Crystal, Symmetry, System, Method, Remark, Result
wurtzite aluminum nitride, No. 186, "Si atom occupying a N lattice site, +1 charge state with 2 unpaired e⁻", PBEsol (partly with r2SCAN force constants) + T-matrix, "not checked against measurements; the defect's scattering is probably a little low; a charged defect's resonance can depend on the cell's size; leaves out scattering by the defect's spin or reorientation; from a small supercell, whose images affect the defect strongly; sensitive to a small gap between the defect's levels", "f_res,min from the phonon scattering phase shifts, sharp or broad resonance 2.6 THz"
In-Ga-O in the amorphous phase (In:Ga at. ratio 1:5), -, "O atom (bonded to 2 In and 2 Ga; 3.28 Å from the defect) at interstitial H (charge +1; as a hydroxyl; nearest metals Ga at 2.2 Å, Ga at 2.5 Å, In at 2.6 Å, Ga at 2.8 Å and Ga at 3.0 Å)", r²SCAN, such values missed their lab check; a learned potential made the glass, ¹⁷O quadrupole coupling constant (C_Q) -2.49 MHz; EFG asymmetry parameter η 0.23
F on O's site in amorphous Ga-Zn oxide (Ga:Zn = 1:2), -, "at an O site originally bonded to Zn at 1.95 Å, Zn at 1.97 Å, Zn at 2.00 Å, Zn at 2.02 Å", DD-PBE0, a learned potential made the glass; not checked against measurements; one site in one model; includes a lasting rearrangement of the glass, "O-vacancy filling reaction energy vs. ½F2 (q_empty = 0, q_filled = +1, EF at CBM, favorable below zero) -4.69 eV; O-vacancy filling reaction energy vs. ½F2 (q_empty = +2, q_filled = +1, EF at CBM, favorable below zero) -6.14 eV"
Cu3Al, No. 59, "complex of an O interstitial and a vacant Al site, cell chosen so that a < b", LAK + defect scattering theory, "not checked against measurements; only metastable, as the same atoms are lower as a pair", direction-averaged residual resistivity per atomic percent in the dilute limit 15.9 μΩ cm per at.%
one Sn adatom on TiN(111) fully covered with NH at the bulk-continuation N sites, -, -, rev-vdW-DF2, the same calculation in r2SCAN+rVV10 missed its lab check on barriers; an idealized termination, "ΔE_hop, easy direction 0.495 eV"
one S atom on free-standing graphene with a 21.8° tilt boundary of pentagons and heptagons, -, -, HSE06-D3(BJ) on r2SCAN+rVV10 geometries, barely checked against measurements; a lower site may be missing, "E(host) + E(free atom) − E(host + atom) at the lowest-energy site 1.00 eV; energy relative to an adatom on the pristine sheet, at its deepest site -0.47 eV"
H2 on the (321) surface of molybdenum precovered with 10.8 oxygen atoms per nm², -, slab cell with a surface area of 1.11 nm², r2SCAN+rVV10//rev-vdW-DF2, the same calculation in rev-vdW-DF2 missed its lab check on clean surfaces, Ead (negative = bound) -0.57 eV
ordered Hf0.5Zr0.5O2, No. 7, "complex of an Al atom occupying a Zr lattice site and a Ta atom occupying a Hf lattice site, polar orthorhombic phase, alternating Hf/Zr (001) layers, charge state +1, S = 1/2, approximately C1 symmetry", DD-PBE0 on HSE06 geometries, "a lower, rearranged state exists", total net spin on aluminum atoms -0.01 electrons; total net spin on hafnium atoms -0.01 electrons; total net spin on oxygen atoms 1.03 electrons; total net spin on tantalum atoms 0.00 electrons; total net spin on zirconium atoms -0.01 electrons
Ga-Zn-O in the amorphous phase (Ga:Zn at. ratio 1:5), -, without defects, r2SCAN ΔSCF, such values missed their lab check; a learned potential made the glass, "change in the mean binding-energy difference O 1s minus Ga 2p relative to crystalline β-Ga2O3, mean over 7 quenched samples -0.18 eV; minimum over 7 quenched samples of the shift in mean BE(O 1s) − BE(Ga 2p) from crystalline β-Ga2O3 -0.28 eV; change in the mean O 1s − Ga 2p binding-energy difference relative to crystalline β-Ga2O3, highest of 7 quenched samples -0.06 eV; sample-to-sample variation (1σ) of the shift in the average O 1s minus Ga 2p binding-energy separation for 7 quenched samples 0.07 eV; average over 7 quenched samples of the change in the mean O 1s less Zn 2p binding-energy difference relative to crystalline ZnO -0.30 eV; sample-minus-crystalline ZnO shift in the mean O 1s − Zn 2p binding-energy difference, min over 7 quenched samples -0.42 eV"
"Ca/Mo co-substituted HfO2 (monoclinic, P21/c) with cation fractions of 3.12% and 3.12%, respectively", -, "zero stress, one Hf30CaMoO64 special quasirandom structure (SQS)", r2SCAN+rVV10, not checked against measurements, arithmetic mean of the Voigt and Reuss bulk moduli 178 GPa; shear modulus G (VRH) 100 GPa
a single In adatom on Ir(100), -, -, transition-state theory on r2SCAN+rVV10, this method missed its lab check on barriers, single-path hopping rate in the most favourable direction at 25 °C 660 s⁻¹; single-path hopping rate in the most favourable direction at 100 °C 61000 s⁻¹; single-path hopping rate in the most favourable direction at 250 °C 1.1e+07 s⁻¹; single-path hopping rate in the most favourable direction at 400 °C 1.9e+08 s⁻¹
"α-AlF3, (11-20) surface", -, "reaction Al* + F* + HBr(g) → AlBr* + HF(g) at a top Al atom (originally bonded to 5 F), 1.39 nm² slab cell", rev-vdW-DF2//r2SCAN+rVV10, not checked against measurements, energy change on ligand uptake 0.29 eV
α-cristobalite SiO2(101) with 4.9 single silanols per nm², -, "reaction O-SiH2(SiH3)* + NH3 → O-SiH2(NH2)* + SiH4 (co-reactant's ligand exchange; following O-H* + Si3H8 → O-SiH2(SiH3)* + SiH4; the grafted Si is bonded to one O of the surface), 1.63 nm² cell", transition-state theory on rev-vdW-DF2//r2SCAN+rVV10, r2SCAN+rVV10 missed its lab check on barriers; a higher saddle may lie on the way, common logarithm of the rate coefficient in s⁻¹ for reaction from the adsorbed state at T = 300 °C -2.3; common logarithm of the rate coefficient in s⁻¹ for reaction from the adsorbed state at T = 400 °C -0.2
clean Cu(111) surface, -, "band of the bend of CH bonded to two C and Ru (the 5th highest in wavenumber of 6 such; 2 modes per cell) at the reacting site after the step RuCp2 → Ru(C5H5)* + C5H5*, 0.9 nm² per periodic cell", r2SCAN+rVV10, such values missed their lab check in r2SCAN+rVV10; the product may have lower forms, intensity-weighted ⟨ν̃_harm⟩ 886 cm-1
reaction Ru(Me-amd)2(CO)2* → Ru(Me-amd)(CO)2* + Me-amd* on Ru(0001) precovered with 12.6 Si per nm², -, "1.59 nm² cell, Me-amd: N,N'-dimethylacetamidinate", RPBE//rev-vdW-DF2, "the surface itself rearranges; an adsorbed state may be short-lived; the layer has a lower arrangement that the search missed; the search may have missed a lower arrangement of the layer; the path may rise further; only an estimate, as no saddle converged; the reactant is unbound in this method, so this means little", energy barrier for the surface reaction from the adsorbed initial state 0.02 eV
the reaction AlH2(EtCp)* → AlH(EtCp)* + H* on Al-terminated Ni2Al3(10-11), -, -, rev-vdW-DF2, this method missed its lab check, TS energy vs. gas-phase reactant -2.07 eV
RuCl4 adsorbed on Al/Ru-terminated RuAl(110), -, -, optB88-vdW//rev-vdW-DF2, the same calculation in rev-vdW-DF2 missed its lab check on binding energies, harmonic Gibbs free energy of adsorption at 10 Pa and 200 °C -4.39 eV; harmonic Gibbs free energy of adsorption at 10 Pa and 300 °C -4.10 eV; harmonic Gibbs free energy of adsorption at 10 Pa and 400 °C -3.81 eV
molybdenite (molybdenum disulfide), No. 194, "complex of a vacant Mo site and a H interstitial, 2H polytype, at the measured lattice, charge -3, Cs symmetry, local vibrational mode: the highest of 3, mainly a stretch of S-H", r²SCAN, the structure may be metastable in r2SCAN, ν_harm 2558 cm-1; ω_harm (defect H → D) 1836 cm-1; harmonic vibrational wavenumber after ³²S → ³⁴S substitution of one S atom 1.35 Å from the H of the defect 2556 cm-1
TiB2, P6/mmm, Re migration by the interstitial mechanism, PBEsol on r2SCAN geometries, not checked against measurements; may not be converged with the cell's size, "solution energy at the highest saddle point, relative to bulk Re 13.60 eV"
cyclo[CH2CH2CH2CH2CH2CH2] adsorbed on Rh(100), -, -, detailed balance with unit sticking on optB88-vdW//rev-vdW-DF2, the same calculation in rev-vdW-DF2 missed its lab check on binding energies, common logarithm of the desorption rate coefficient k_des in s⁻¹ at 200 °C 6.3; common logarithm of the desorption rate coefficient k_des in s⁻¹ at 300 °C 7.8; common logarithm of the desorption rate coefficient k_des in s⁻¹ at 400 °C 8.9
amorphous InGaZnO_x (In/Ga/Zn molar ratio 5/1/3), -, "O atom (neighbours Zn at 1.93 Å (which has 4 O), In at 2.15 Å (6 O), In at 2.17 Å (5 O), In at 2.22 Å (5 O)), defect-free quenched configuration #2, spectral broadening 1 eV, measured ZnO peak used as the energy calibration standard", LAK with a full core hole on r2SCAN geometries, such values missed their lab check; a learned potential made the glass, O K-edge absorption onset at a cross section of 0.25 Mb 531.63 eV; center of mass of the O K-edge XAS spectrum between 528 and 548 eV 538.39 eV; position of the 1st of 4 absorption peaks at the O K edge 533.2 eV; O K-edge absorption peak energy (2nd of 4 peaks) 535.0 eV; photon energy at the 3rd of 4 O K-edge absorption maxima 537.5 eV; O K-edge XANES peak energy (peak 4 of 4) 539.9 eV
bare Pt(111) surface, -, "ordered monolayer of the carboxylic acid C9H18O2 (R-COOH → RCOO* + ½ H2, R = octyl), packing density 4.28 molecules/nm², 2 per supercell", rev-vdW-DF2, this kind of calculation missed its lab check; such changes were mostly too negative, coating-induced work function change -2.08 eV
RhSi, Pnma, "free-standing 0.79 nm diameter [100] nanowire, 20 atoms per repeat, as Rh10Si10, 300 K, current along the wire", r²SCAN, "not checked against measurements; partly reconstructed from the ideal cut; gapped, so only thermal carriers conduct and the value is very unsure; another spin state competes", ballistic Landauer conductance 0.122 G₀; area-specific ballistic conductance G_bal/A 0.0192 ×10¹⁵ S/m²; conductance per unit cross section relative to bulk in the ballistic limit 0.164; electrical conductivity normalized to the bulk value for the same constant relaxation time 0.0943
molybdenum monocarbide, No. 187, "vacancy-assisted Os migration, substitutional on the C site, paired with a C vacancy, chemical potentials limited by the elemental phases or spontaneous vacancy formation, competing compounds neglected", RPBE on r2SCAN geometries, the same calculation in r2SCAN missed its lab check; diffusion in real samples may be far faster, activation energy for diffusion including vacancy formation in the molybdenum-rich limit 3.15 eV; activation energy for diffusion including vacancy formation in the carbon-rich limit 3.52 eV
ordered PbZr0.5Ti0.5O3, No. 160, vanadium atom occupying a Ti lattice site, r²SCAN, -, no. of unpaired e⁻ (charge +1) 0.0; no. of unpaired e⁻ (charge 0) 1; no. of unpaired e⁻ (charge -1) 2; no. of unpaired e⁻ (charge -2) 3; V local moment for q = 0 (PAW sphere) 0.97 Bohr magnetons; V local moment for q = -1 (PAW sphere) 1.76 Bohr magnetons
zinc-blende GaAs, F-43m, "Si on As's site next to a vacancy of Ga, in its lowest form at each charge", HSE, it may have changed its form, "E_f(ε) − E_f(0) for charge state q = -2 with EF at the VBM, biaxial strain ε = -2% in the (001) plane, most favorable orientation -466 meV"
orthorhombic perovskite lead zirconate, No. 55, Cu interstitial, r2SCAN with HSE06 band edges, a lower state may be missing; the carriers may be the host's own; such peaks were too low in GaN, peak emission energy Eem for electron capture at charge +2 (if radiative) 1.04 eV
a free-standing (010) film of 6 cation layers cut from polar orthorhombic (Pca21) ZrO2, -, "polar axis c, 2×1 cell, bare, doped with 1 Sr for Zr and 1 O vacancy per 54 Å² cell, dopants in the middle layers", r2SCAN+rVV10, not checked against measurements, "mean change on doping in the bond vectors of cation layer 1, counted from the surface, mean of both faces 0.20 Å; mean change on doping in the bond vectors of cation layer 2, counted from the surface, mean of both faces 0.42 Å; mean change on doping in the bond vectors of cation layer 3, counted from the surface, mean of both faces 0.42 Å"
"parallel bilayer WSi2N4 sliding AbBcBbA BcCaCcB → AbBcBbA CaAbAaC (sites lettered from the bottom, anions in capitals)", -, "compressive normal stress of 4 GPa across the layers, letters run bottom to top, capital letters denote anions", LDA, not checked against measurements, "lattice constant (fixed at the monolayer value) 2.885 Å; electrostatic potential step change (top − bottom, in vacuum) -575.0 mV; switchable 2D polarization (half the absolute change in out-of-plane dipole moment per unit area) 2.546 pC/m; sliding barrier ΔE 25.88 meV per unit cell; activation energy per unit area for layer sliding 3.591 meV Å⁻²; maximum interlayer shear stress 1077 MPa"
"wz-AlN:In,Gd with 8.33% In and 8.33% Gd as percentages of all cation sites", -, "zero stress, one Al40In4Gd4N48 special quasirandom structure (SQS)", HSE, this method missed its lab check; 4f levels left out, computed energy band gap (counting any defect levels) 4.18 eV
pristine (101) facet of anatase TiO2, -, "Si atom (bonded to 2 N and 2 C) of intact adsorbed SiMe2(NMe2)2, θ = 0.86 nm⁻²", r2SCAN ΔSCF on r2SCAN+rVV10 geometries, not checked against measurements, Si 2p3/2 core-level shift relative to Si bonded to 2 N and 2 C in gas-phase SiMe2(NMe2)2 1.03 eV; initial-state part of the Si 2p3/2 shift (relative to Si bonded to 2 N and 2 C in gaseous SiMe2(NMe2)2) 2.24 eV; final-state (screening) part of the Si 2p3/2 shift (relative to Si bonded to 2 N and 2 C in gaseous SiMe2(NMe2)2) -1.21 eV
homogeneous gas reaction in which RuCl2(CO)2 oxidatively adds HI to afford RuHCl2I(CO)2, -, -, ωB97X-D3(BJ), -, charge on the ruthenium centre in the product by Hirshfeld partitioning 0.33 e